GGA-PBEsol run on ScRhSi2 [Pnma], r2SCAN structure, axes b < a < c finished: ballistic conductance per area (across the (111) plane) = 0.247 ×10¹⁵ S/m²
GGA-PBEsol run on Zr5Pd9P7 [Amm2], r2SCAN structure, axes a < c < b finished: ballistic conductance per area (across the (001) plane) = 0.152 ×10¹⁵ S/m², ballistic conductance per area (across the (100) plane) = 0.129 ×10¹⁵ S/m², ballistic conductance per area (across the (010) plane) = 0.0958 ×10¹⁵ S/m², ballistic conductance per area (across the (110) plane) = 0.129 ×10¹⁵ S/m², ballistic conductance per area (across the (101) plane) = 0.146 ×10¹⁵ S/m², ballistic conductance per area (across the (011) plane) = 0.150 ×10¹⁵ S/m²
LAK run on C15 ZrMo2, r2SCAN structure finished: ballistic conductance per area (across the (001) plane) = 0.607 ×10¹⁵ S/m², ballistic conductance per area (across the (110) plane) = 0.614 ×10¹⁵ S/m², ballistic conductance per area (across the (111) plane) = 0.600 ×10¹⁵ S/m²
r²SCAN run on NbRh3 [P6_3/mmc], r2SCAN structure finished: ballistic conductance per area (across the (0001) plane) = 0.809 ×10¹⁵ S/m², ballistic conductance per area (across the (10-10) plane) = 0.739 ×10¹⁵ S/m², ballistic conductance per area (across the (11-20) plane) = 0.735 ×10¹⁵ S/m², ballistic conductance per area (across the (10-11) plane) = 0.862 ×10¹⁵ S/m²
GGA-PBEsol run on D0a Cu3Al, r2SCAN structure, axes a < c < b finished: ballistic conductance per area (across the (111) plane) = 0.995 ×10¹⁵ S/m²
LAK run on Nb5Cu4Si4 [I4/m], r2SCAN structure finished: ballistic conductance per area (across the (001) plane) = 0.299 ×10¹⁵ S/m², ballistic conductance per area (across the (100) plane) = 0.246 ×10¹⁵ S/m², ballistic conductance per area (across the (110) plane) = 0.250 ×10¹⁵ S/m², ballistic conductance per area (across the (101) plane) = 0.294 ×10¹⁵ S/m², ballistic conductance per area (across the (111) plane) = 0.289 ×10¹⁵ S/m²
HSE run on ε-Ti2N [P4_2/mnm] (remark: not checked against measurements) finished: ballistic conductance per area (across the (001) plane) = 0.823 ×10¹⁵ S/m², ballistic conductance per area (across the (100) plane) = 0.418 ×10¹⁵ S/m², ballistic conductance per area (across the (110) plane) = 0.414 ×10¹⁵ S/m², ballistic conductance per area (across the (101) plane) = 0.744 ×10¹⁵ S/m², ballistic conductance per area (across the (111) plane) = 0.694 ×10¹⁵ S/m², ballistic conductance per area (mean over all planes) = 0.582 ×10¹⁵ S/m²
r²SCAN run on BaZn2Si2 [I4/mmm], r2SCAN structure finished: ballistic conductance per area (across the (001) plane) = 0.211 ×10¹⁵ S/m², ballistic conductance per area (across the (100) plane) = 0.289 ×10¹⁵ S/m², ballistic conductance per area (across the (110) plane) = 0.270 ×10¹⁵ S/m², ballistic conductance per area (across the (101) plane) = 0.280 ×10¹⁵ S/m², ballistic conductance per area (across the (111) plane) = 0.269 ×10¹⁵ S/m²
GGA-PBEsol run on ZrAu3 [Pmmn], r2SCAN structure, axes a < c < b finished: ballistic conductance per area (across the (111) plane) = 0.514 ×10¹⁵ S/m²
RPBE run on NbIr [P4/mmm] (remark: not checked against measurements; the lattice has imaginary phonons at 295 K in one or more functionals) finished: ballistic conductance per area (across the (001) plane) = 1.11 ×10¹⁵ S/m², ballistic conductance per area (across the (100) plane) = 1.18 ×10¹⁵ S/m², ballistic conductance per area (across the (110) plane) = 1.31 ×10¹⁵ S/m², ballistic conductance per area (across the (101) plane) = 1.26 ×10¹⁵ S/m², ballistic conductance per area (across the (111) plane) = 1.32 ×10¹⁵ S/m², ballistic conductance per area (mean over all planes) = 1.26 ×10¹⁵ S/m²
GGA-PBEsol run on A15 Nb3Te, r2SCAN structure finished: ballistic conductance per area (across the (001) plane) = 0.635 ×10¹⁵ S/m², ballistic conductance per area (across the (110) plane) = 0.585 ×10¹⁵ S/m², ballistic conductance per area (across the (111) plane) = 0.585 ×10¹⁵ S/m²
r²SCAN with spin–orbit coupling run on TaNiB2 [Pnma], r2SCAN structure, axes b < a < c finished: ballistic conductance per area (across the (111) plane) = 0.326 ×10¹⁵ S/m²
r²SCAN run on ZrPd [Cmcm], r2SCAN structure, axes a < c < b (remark: the lattice has imaginary phonons at 295 K in one or more functionals) finished: ballistic conductance per area (across the (111) plane) = 0.449 ×10¹⁵ S/m²
LAK run on AuTlSb [Pna2_1], r2SCAN structure, axes c < a < b (remark: without dispersion, so weakly bound layers or chains may lie too far apart) finished: ballistic conductance per area (across the (001) plane) = 0.0837 ×10¹⁵ S/m², ballistic conductance per area (across the (100) plane) = 0.0747 ×10¹⁵ S/m², ballistic conductance per area (across the (010) plane) = 0.124 ×10¹⁵ S/m², ballistic conductance per area (across the (110) plane) = 0.0882 ×10¹⁵ S/m², ballistic conductance per area (across the (101) plane) = 0.0850 ×10¹⁵ S/m², ballistic conductance per area (across the (011) plane) = 0.0960 ×10¹⁵ S/m²
r²SCAN with spin–orbit coupling run on AuBe5-type LuCu5, r2SCAN structure finished: ballistic conductance per area (across the (001) plane) = 0.520 ×10¹⁵ S/m², ballistic conductance per area (across the (110) plane) = 0.550 ×10¹⁵ S/m², ballistic conductance per area (across the (111) plane) = 0.537 ×10¹⁵ S/m²
LAK run on LuAgSi [P-62m], r2SCAN structure finished: ballistic conductance per area (across the (0001) plane) = 0.114 ×10¹⁵ S/m², ballistic conductance per area (across the (10-10) plane) = 0.0697 ×10¹⁵ S/m², ballistic conductance per area (across the (11-20) plane) = 0.0683 ×10¹⁵ S/m², ballistic conductance per area (across the (10-11) plane) = 0.106 ×10¹⁵ S/m²
GGA-PBEsol run on Ca4In2N [I4_1/amd], r2SCAN structure finished: ballistic conductance per area (across the (001) plane) = 0.0477 ×10¹⁵ S/m², ballistic conductance per area (across the (100) plane) = 0.244 ×10¹⁵ S/m², ballistic conductance per area (across the (110) plane) = 0.265 ×10¹⁵ S/m², ballistic conductance per area (across the (101) plane) = 0.242 ×10¹⁵ S/m², ballistic conductance per area (across the (111) plane) = 0.264 ×10¹⁵ S/m²
r²SCAN with spin–orbit coupling run on B2 TiRh [Pm-3m], r2SCAN structure (remark: the lattice has imaginary phonons at 295 K in one or more functionals) finished: ballistic conductance per area (across the (001) plane) = 1.35 ×10¹⁵ S/m², ballistic conductance per area (across the (110) plane) = 1.36 ×10¹⁵ S/m², ballistic conductance per area (across the (111) plane) = 1.38 ×10¹⁵ S/m²
HSE run on Nb7B6C3 [Cmmm], r2SCAN structure, axes a < c < b finished: ballistic conductance per area (across the (001) plane) = 0.325 ×10¹⁵ S/m², ballistic conductance per area (across the (100) plane) = 0.346 ×10¹⁵ S/m², ballistic conductance per area (across the (010) plane) = 0.169 ×10¹⁵ S/m², ballistic conductance per area (across the (110) plane) = 0.345 ×10¹⁵ S/m², ballistic conductance per area (across the (101) plane) = 0.330 ×10¹⁵ S/m², ballistic conductance per area (across the (011) plane) = 0.325 ×10¹⁵ S/m²
r²SCAN with spin–orbit coupling run on D022 HfGa3 [I4/mmm], r2SCAN structure finished: ballistic conductance per area (across the (001) plane) = 0.462 ×10¹⁵ S/m², ballistic conductance per area (across the (100) plane) = 0.522 ×10¹⁵ S/m², ballistic conductance per area (across the (110) plane) = 0.476 ×10¹⁵ S/m², ballistic conductance per area (across the (101) plane) = 0.521 ×10¹⁵ S/m², ballistic conductance per area (across the (111) plane) = 0.480 ×10¹⁵ S/m²
r²SCAN with spin–orbit coupling run on Mg2Cu3Si [P63/mmc] (remark: not checked against measurements) finished: ballistic conductance per area (across the (0001) plane) = 0.654 ×10¹⁵ S/m², ballistic conductance per area (across the (10-10) plane) = 0.396 ×10¹⁵ S/m², ballistic conductance per area (across the (11-20) plane) = 0.413 ×10¹⁵ S/m², ballistic conductance per area (across the (10-11) plane) = 0.483 ×10¹⁵ S/m², ballistic conductance per area (mean over all planes) = 0.510 ×10¹⁵ S/m²
r²SCAN run on NiSi [Pmmn], r2SCAN structure, axes a < b < c finished: ballistic conductance per area (across the (001) plane) = 0.600 ×10¹⁵ S/m², ballistic conductance per area (across the (100) plane) = 0.513 ×10¹⁵ S/m², ballistic conductance per area (across the (010) plane) = 0.489 ×10¹⁵ S/m², ballistic conductance per area (across the (110) plane) = 0.505 ×10¹⁵ S/m², ballistic conductance per area (across the (101) plane) = 0.575 ×10¹⁵ S/m², ballistic conductance per area (across the (011) plane) = 0.553 ×10¹⁵ S/m²
GGA-PBEsol run on CaPtAl [Pnma], r2SCAN structure, axes b < a < c finished: ballistic conductance per area (across the (111) plane) = 0.550 ×10¹⁵ S/m²
r²SCAN run on CaCu4In [F-43m], r2SCAN structure finished: ballistic conductance per area (across the (001) plane) = 0.601 ×10¹⁵ S/m², ballistic conductance per area (across the (110) plane) = 0.653 ×10¹⁵ S/m², ballistic conductance per area (across the (111) plane) = 0.647 ×10¹⁵ S/m²
r²SCAN with spin–orbit coupling run on Ba5Ga5Sn [P-6m2], r2SCAN structure finished: ballistic conductance per area (across the (0001) plane) = 0.155 ×10¹⁵ S/m², ballistic conductance per area (across the (10-10) plane) = 0.187 ×10¹⁵ S/m², ballistic conductance per area (across the (11-20) plane) = 0.199 ×10¹⁵ S/m², ballistic conductance per area (across the (10-11) plane) = 0.196 ×10¹⁵ S/m²
HSE run on La2Rh7 [R-3m], r2SCAN structure finished: ballistic conductance per area (across the (0001) plane) = 0.382 ×10¹⁵ S/m², ballistic conductance per area (across the (10-10) plane) = 0.631 ×10¹⁵ S/m², ballistic conductance per area (across the (11-20) plane) = 0.650 ×10¹⁵ S/m², ballistic conductance per area (across the (10-11) plane) = 0.628 ×10¹⁵ S/m²
GGA-PBEsol run on NiAs-type RhTe (remark: not checked against measurements) finished: ballistic conductance per area (across the (0001) plane) = 0.934 ×10¹⁵ S/m², ballistic conductance per area (across the (10-10) plane) = 0.707 ×10¹⁵ S/m², ballistic conductance per area (across the (11-20) plane) = 0.722 ×10¹⁵ S/m², ballistic conductance per area (across the (10-11) plane) = 0.754 ×10¹⁵ S/m², ballistic conductance per area (mean over all planes) = 0.768 ×10¹⁵ S/m²
LAK run on SnP [I4mm], r2SCAN structure finished: ballistic conductance per area (across the (001) plane) = 0.201 ×10¹⁵ S/m², ballistic conductance per area (across the (100) plane) = 0.768 ×10¹⁵ S/m², ballistic conductance per area (across the (110) plane) = 0.670 ×10¹⁵ S/m², ballistic conductance per area (across the (101) plane) = 0.654 ×10¹⁵ S/m², ballistic conductance per area (across the (111) plane) = 0.623 ×10¹⁵ S/m²
LAK run on B2 PdCu [Pm-3m], r2SCAN structure finished: ballistic conductance per area (across the (001) plane) = 0.742 ×10¹⁵ S/m², ballistic conductance per area (across the (110) plane) = 0.639 ×10¹⁵ S/m², ballistic conductance per area (across the (111) plane) = 0.672 ×10¹⁵ S/m²
LAK run on YCoC2 [Amm2], r2SCAN structure, axes a < b < c finished: ballistic conductance per area (across the (001) plane) = 0.209 ×10¹⁵ S/m², ballistic conductance per area (across the (100) plane) = 0.315 ×10¹⁵ S/m², ballistic conductance per area (across the (010) plane) = 0.221 ×10¹⁵ S/m², ballistic conductance per area (across the (110) plane) = 0.287 ×10¹⁵ S/m², ballistic conductance per area (across the (101) plane) = 0.297 ×10¹⁵ S/m², ballistic conductance per area (across the (011) plane) = 0.243 ×10¹⁵ S/m²
HSE run on LuNiSn [Pnma], r2SCAN structure, axes b < a < c finished: ballistic conductance per area (across the (001) plane) = 0.347 ×10¹⁵ S/m², ballistic conductance per area (across the (100) plane) = 0.422 ×10¹⁵ S/m², ballistic conductance per area (across the (010) plane) = 0.531 ×10¹⁵ S/m², ballistic conductance per area (across the (110) plane) = 0.496 ×10¹⁵ S/m², ballistic conductance per area (across the (101) plane) = 0.398 ×10¹⁵ S/m², ballistic conductance per area (across the (011) plane) = 0.499 ×10¹⁵ S/m²
GGA-PBEsol run on TiRhSi [Pnma], r2SCAN structure, axes b < a < c finished: ballistic conductance per area (across the (111) plane) = 0.489 ×10¹⁵ S/m²